Task: estimate the transition-state theory on rev-vdW-DF2//r2SCAN+rVV10 result for bis(ethylcyclopentadienyl)ruthenium adsorbed on a full inhibitor layer of acetic acid (bound by AcOH + NH2* → C2H3O2* + NH3; 4.3 per nm²) on amorphous Si3N4 with 4.3 NH2 and 4.3 NH per 100 Å² of surface (1.16 nm² cell, gas at 10 Pa) (remark: not checked against measurements; one patch of a glass that a learned potential made; the slab has a lower form; with estimated vibrations).
Answer: log10 of the equilibrium fractional coverage by the intact molecule, ignoring reactions (250 °C) -8.7

Q: What does DFT-r2SCAN give for InP (space group F-43m) doped with 3.1×10²⁰ cm⁻³ C occupying 1.56% of the P sublattice (periodic array of neutral dopants, at the undoped r2SCAN+rVV10 lattice, no spin-orbit coupling) (remark: the same calculation in HSE06 missed its lab check)?
A: The rise of the absorption edge (undoped host with as many holes in rigid bands) is 0.214 eV, the optical effective mass (undoped host with as many holes in rigid bands) is 0.496 m_e and the unscreened plasma energy (undoped host with as many holes in rigid bands) is 0.923 eV.

Task: estimate the r2SCAN+rVV10 result for the reaction Si-N + HBr → Si-Br + H-N of one molecule with one Si-N bond in amorphous Si2N2O (at one 1.73 Å bond picked for a low transition state, with the attacked Si bonded to 1 O and 3 N, and the leaving N to 3 Si at angles of 93° and 156° to the bond) (remark: a learned potential made the glass; the highest of 2 saddles; rough, as the saddle's unstable mode wasn't resolved; the attacked bond doesn't fully break; a higher saddle may lie on the way).
Answer: zero-point correction to the transition-state energy (relative to the free gas and the empty glass) 0.11 eV

Q: What does PBEsol on HSE06 geometries give for a Fe–Al defect pair (Fe_i–Al_Si) in c-Si (charge 0, spin 3/2, about Cs symmetry, nucleus: Si with 4 Si at 2.32 to 2.39 Å and 1 Fe at 2.50 Å, 2.5 Å from the atom with the most spin)?
A: The net spin on the atom (in its Voronoi cell) is 0.044 electrons.

Q: What does DFT-PBEsol give for a 5-atom Cu cluster on monolayer h-BN (lowest form found, unreacted with the surface) (remark: the same calculation in r2SCAN+rVV10 missed its lab check)?
A: The binding energy per atom against isolated adatoms (positive if bound) is 1.65 eV, the energy to detach one atom as an isolated adatom is 1.98 eV, the energy per atom relative to the bulk metal is 1.95 eV, the binding energy per atom against free atoms (positive if bound) is 2.13 eV and the energy to split into adsorbed clusters of 3 and 2 atoms is 2.03 eV.

Task: estimate the r2SCAN+rVV10 result for tBuOH adsorbed on bare W(110) (coverage 0.88 per nm², intact).
Answer: net Bader charge on the adsorbate -0.02 e and work function change on adsorption -1.19 eV

Task: estimate the RPBE//r2SCAN+rVV10 result for the reaction O-H* + SiMe3(NEt2) → O-SiMe2(NEt2)* + CH4 (first ligand exchange) on OH-covered a-SiO2 with 4.1 OH nm⁻² (1.45 nm² cell) (remark: r2SCAN+rVV10 missed its lab check on barriers; one patch of a glass that a learned potential made).
Answer: activation barrier (from the adsorbed state) 1.61 eV, transition-state energy (relative to the separated reactants) 1.70 eV, reverse barrier (from the adsorbed products) 2.71 eV and overall barrier (largest rise from any state to a later one, desorption included) 1.70 eV

Task: estimate the PBE0-D3(BJ)//ωB97X-D3(BJ) result for the gas-phase dissociative electron attachment e⁻ + HfI(NMe2)3 → Hf(NMe2)3 + I⁻ (remark: not checked against measurements).
Answer: thermochemical threshold energy at 0 K 1.29 eV

Task: estimate the r2SCAN+rVV10 result for the reaction [C4H9S]* + Ru(tmm)(CO)3 → [C4H9S]Ru(tmm)(CO)2* + CO (Ru(tmm)(CO)3 = tricarbonyl(trimethylenemethane)ruthenium) at a full inhibitor layer of butanethiol (bound by BuSH + OH* → C4H9S* + H2O; 3.3 per nm²) on amorphous HfO2 film surface with an areal OH density of 6.7/nm² (1.19 nm² cell) (remark: an unconfirmed saddle; one patch of a glass that a learned potential made).
Answer: reacting Ru-S distance at the transition state 3.05 Å and reacting Ru-C distance at the transition state 2.59 Å

Task: estimate the RPBE on rescaled rev-vdW-DF2 geometries result for P in place of one Si atom 0.4 Å below the Si-terminated TaSi2(10-12) surface (remark: the same calculation in rev-vdW-DF2 missed its lab check on pure metals).
Answer: substitution energy (P taken from gaseous PH3 minus 3/2 H2, Si returned to solid Si) -0.65 eV and segregation energy (from the like site 4.2 Å deep, negative if this site is favored) -0.76 eV

Task: estimate the HSE06 on r2SCAN geometries result for a Zn atom (bonded to 4 O; 2.97 Å from the defect) at an O vacancy holding two H (charge +2; as one H on metal and a hydroxyl; the missing O was bonded to 1 In, 1 Ga and 1 Zn; nearest metals Ga at 1.8 Å, In at 2.4 Å, Zn at 2.5 Å, Zn at 3.0 Å and Ga at 3.6 Å) in InGaZnO4 in the amorphous state (remark: such values missed their lab check; a learned potential made the glass).
Answer: quadrupole coupling C_Q of ⁶⁷Zn 21.2 MHz

Task: estimate the r2SCAN ΔSCF result for a Ga atom (neighbours O at 1.83, 1.84, 1.84 and 1.90 Å; nearest metal In at 3.06 Å) in amorphous In-Ga-Zn oxide (In:Ga:Zn = 5:1:6) (defect-free, quenched sample 3) (remark: not checked against measurements; a learned potential made the glass).
Answer: core-level Ga 2p binding-energy shift (relative to its element's mean in the defect-free film) -0.15 eV

Q: What does optB88-vdW on rev-vdW-DF2 geometries give for an ordered monolayer of the sulfonic acid C6H6O3S (R-SO3H → RSO3* + H*, R = phenyl, H* on a surface anion) on bare (0001)-oriented α-Al2O3 substrate (5.11 molecules per nm², 2 per cell) (remark: not checked against measurements; includes a rearrangement of the surface)?
A: The reaction energy per molecule (from the uncoated surface and the gas, negative if favourable) is -3.01 eV.

Task: estimate the DFT-PBEsol result for ZrO2, tetragonal, S.G. P42/nmc, 37.5% of cation sites occupied by Sn (stress-free, one quasi-random Zr20Sn12O64 cell) (remark: not checked against measurements).
Answer: shortest edge of the pseudocubic cell 5.070 Å, middle edge of the pseudocubic cell 5.079 Å and longest edge of the pseudocubic cell 5.324 Å

Q: What does r2SCAN-D4//PBE0-D3(BJ) give for the gas-phase reaction MoOF3 + NH3 → MoOF2(NH2) + HF (remark: not checked against measurements)?
A: The reaction enthalpy at 298 K is 29.7 kJ/mol.

Task: estimate the r2SCAN+rVV10 result for the tetragonal polymorph of ZrO2 (P42/nmc) with 6.25% of its cation sites taken by In and 6.25% by Ta (stress-free, one quasi-random Zr28In2Ta2O64 cell).
Answer: effective coordination number of In 5.8, mean bond length of In 2.173 Å, effective coordination number of Zr 6.5, mean bond length of Zr 2.148 Å, effective coordination number of Ta 5.6 and mean bond length of Ta 2.002 Å

Q: What does DFT-r2SCAN give for TaC (space group Fm-3m, no. 225) (in tension along [100], other stresses relaxed) (remark: past the first instability in r2SCAN)?
A: The strain energy (at 7.5% tensile strain) is 104.8 meV/atom, the strain energy (at 10% tensile strain) is 168.7 meV/atom, the strain energy (at 12.5% tensile strain) is 238.5 meV/atom, the strain energy (at 15% tensile strain) is 310.5 meV/atom, the strain energy (at 17.5% tensile strain) is 382.0 meV/atom and the strain energy (at 20% tensile strain) is 451.6 meV/atom.

Q: What does DFT-HSE06 give for La on the Zr site (La_Zr) in monoclinic ZrO2 (charge +2, spin 3/2, about C1 symmetry, nucleus: O with 1 O at 2.10 Å and 4 Zr at 2.22 to 2.45 Å, 7.07 Å from the atom with the most spin) (remark: a lower, rearranged state exists)?
A: The net p spin on the atom (in its PAW sphere) is 0.391 electrons.

Task: estimate the r2SCAN+rVV10 result for vacancy–substitutional complex V_S–Nb_W in a freestanding 2H-WS2 sheet (remark: not checked against measurements).
Answer: formation energy when neutral (from bcc Nb, bcc W and α-S) 2.37 eV

Q: What does r2SCAN on PBEsol geometries give for Si on Mo's site at the 1/2⟨111⟩ 71° mixed dislocation in Mo (space group Im-3m) (Burgers vector 1/2⟨111⟩, line along ⟨111⟩, glide plane (110), one defect per 8.1 Å of line) (remark: this method missed its lab check in other metals)?
A: The binding energy to the dislocation (positive if they attract) is 1.11 eV.

Q: What does r2SCAN+rVV10 give for a Cr atom (bonded to 2 O and 2 Cl) of gaseous dichlorodioxochromium (CrO2Cl2) (isolated molecule)?
A: The bond length Cr-O is 1.55 Å and the bond length Cr-Cl is 2.11 Å.

Task: estimate the rev-vdW-DF2 result for CH2C(OH)CHCO on Rh(111) (remark: this method missed its lab check).
Answer: adsorption energy (negative if bound) -3.07 eV and formation energy (against CH4(g), H2O(g) and H2(g)) 3.96 eV

Task: estimate the ωB97M-V/SMD//B3LYP-D4 result for the aqueous cleavage of the Ge-Si bond of GeH-Si at a corner of a ten-atom cage cut from silicon and capped with H, as on a (111) face, with Si elsewhere (a cluster model of SiGe) by F⁻ (3 further explicit waters, etchant at 1 mol/L, direct path with no adduct) (remark: this method missed its lab check).
Answer: Gibbs energy of the reactant complex relative to the separated reactants (25 °C) 31.9 kJ/mol, Gibbs energy of the first transition state relative to the separated reactants (Ge-F forms, Ge-O forms and Ge-Si breaks, 25 °C) 163.3 kJ/mol, Gibbs energy of the intermediate relative to the separated reactants (with the bond broken and a new group on the center, 25 °C) 153.1 kJ/mol, Gibbs energy of the second transition state relative to the separated reactants (H transfer, 25 °C) 169.2 kJ/mol and Gibbs energy of the product complex relative to the separated reactants (25 °C) 67.4 kJ/mol

Q: What does r2SCAN ΔSCF on r2SCAN+rVV10 geometries give for a C atom (bonded to 3 H and O) of intact adsorbed SiMe3(OMe) on bare Ir(111) (coverage 0.98 per nm²) (remark: its lab check passed, but had no case like this)?
A: The core-level C 1s binding energy (from the Fermi level, calibrated to one measured line) is 285.62 eV.